DFT results

PBEsol run on Cs2K2Mg4SbP3 (I4mm) finished: directional harmonic mean hole mass ⟨1/mh*⟩⁻¹ = 0.643 m_e, Voigt–Reuss–Hill shear modulus = 14.77 GPa, Young's modulus (Voigt–Reuss–Hill average) = 36.40 GPa, C11 = 61.20 GPa, C12 = 7.87 GPa
PET-OMAD-S (machine-learned potential) run on GaAl2P2As (P3m1, No. 156) finished: volume per atom = 21.2 Å³/atom
PBEsol run on Ti2PdAl8 (P4/mmm, No. 123) finished: electronic DOS in a window of about ±0.4 eV centered on the Fermi energy = 0.497 states/eV per atom, Voigt–Reuss–Hill shear modulus = 57.43 GPa, Young's modulus (Voigt–Reuss–Hill average) = 147.4 GPa, C11 = 187.4 GPa, C12 = 58.38 GPa, C13 = 90.70 GPa
PBEsol run on BaCu2S2 (I41/amd) (remark: without LO-TO splitting) finished: highest Γ-point phonon frequency = 400 cm⁻¹
r2SCAN run on CsRb2P (Fm-3m, No. 225), using the CsRb2As cell parameters (remark: without LO-TO splitting) finished: highest Γ-point phonon frequency = 96 cm⁻¹
rVV10 run on IrOCl (P3m1) finished: volume per atom = 15.0 Å³/atom
TPSSh run on SrGeSSe (P4/mmm) finished: theoretical minimum direct band gap = 1.151 eV
optB86b-vdW run on InGaAl4P2As4 (Cm) (remark: doubtful: it includes the strain energy of another functional's geometry) finished: formation energy per atom = -0.44 eV/atom